DFT results

Nb2Te2S (space group P2_1/m)
functional: r²SCAN
shear modulus: 17 GPa
Young's modulus: 43 GPa

SnNi3La3 (space group P6_3/m)
functional: r²SCAN
shear modulus: 19 GPa
Young's modulus: 50 GPa

Pd5Se8 (space group F-43m)
functional: r²SCAN
shear modulus: 14 GPa
Young's modulus: 38 GPa

Zr2Sc3Sb3 (space group P6_3/mcm)
functional: r2SCAN+rVV10
shear modulus: 52 GPa
Young's modulus: 132 GPa